Computed values

We ran hybrid DFT (HSE06) on O interstitial in amorphous In-Zn-O (In:Zn = 2:1) (at a site where it rests at charge 0 as a peroxide ion, with O bonded to Zn at 1.96 Å, In at 2.20 Å, In at 2.56 Å, and O bonded to Zn at 2.03 Å, In at 2.23 Å) (remark: a learned potential made the glass; not checked against measurements, and a related check on crystals missed; a single hole may be bound too weakly; one site in one model) and found that its correlation energy U is -0.40 eV.
When an interstitial O2 molecule in amorphous In-Ga-Zn oxide (In:Ga:Zn = 5:1:6) (at a site beside a void where it rests at charge 0 as a triplet O2 molecule, with O bonded to no metal, and O bonded to no metal) is calculated with HISS (remark: a learned potential made the glass; not checked against measurements, and a related check on crystals missed; one site in one model), the correlation energy U is 1.13 eV.
When one N atom replacing one O atom in a-InGaZnO4 (local environment of the original O: Ga–O 1.88 and 1.96 Å, Zn–O 2.08 Å, In–O 2.28 Å) is calculated with HISS (remark: a learned potential made the glass; not checked against measurements, and a related check on crystals missed; a single hole may be bound too weakly; one site in one model), the correlation energy U is -0.77 eV.
When a substitutional nitrogen impurity (N_O) in amorphous In-Ga-Zn-O of composition In:Ga:Zn = 4:1:1 (O site originally coordinated by four In atoms at 2.05, 2.18, 2.26 and 2.46 Å) is calculated with hybrid DFT (HSE06) (remark: a learned potential made the glass; not checked against measurements, and a related check on crystals missed; a single hole may be bound too weakly; one site in one model), the correlation energy U is 0.33 eV.
We ran hybrid DFT (HSE06) on oxygen interstitial (O_i) in a-In-Ga-Zn-O with In:Ga:Zn = 1:1:2 (at a site where it rests at charge 0 as a peroxide ion, with O bonded to Ga at 1.90 Å, In at 2.47 Å, and O bonded to Ga at 1.89 Å, Zn at 2.03 Å) (remark: a learned potential made the glass; not checked against measurements, and a related check on crystals missed; a single hole may be bound too weakly; one site in one model; includes a lasting rearrangement of the glass; a lower form of another sort isn't counted) and found that its correlation energy U is -1.75 eV.
When the H interstitial near the interfaces of a HfO2/SiO2/Si(110) gate stack (2.7 Å into the amorphous SiO2 from interface 3, the second interface of SiO2 with HfO2, bonded to 1 O at charge +1, bonded to 2 Hf at charge -1) is calculated with hybrid DFT (HSE06) (remark: one site in one model; its depth differs with its charge; this method missed its lab check), the effective correlation energy U_eff at charge state 0 is -4.94 eV.
We ran HSE06 (relaxed in HSE06) on an interstitial O2 molecule in amorphous Ga-Zn oxide (Ga:Zn = 1:5) (at a site beside a void where it rests at charge 0 as a triplet O2 molecule, with O bonded to no metal, and O bonded to Zn at 2.38 Å) (remark: a learned potential made the glass; not checked against measurements, and a related check on crystals missed; one site in one model; includes a lasting rearrangement of the glass) and found that its correlation energy U is 0.51 eV.
When an interstitial O2 molecule in amorphous In-Ga-Zn oxide (In:Ga:Zn = 2:1:2) (at a site beside a void where it rests at charge 0 as a triplet O2 molecule, with O bonded to Zn at 2.45 Å, and O bonded to no metal) is calculated with HSE06 (relaxed in HSE06) (remark: a learned potential made the glass; not checked against measurements, and a related check on crystals missed; one site in one model; includes a lasting rearrangement of the glass), the correlation energy U is 0.41 eV.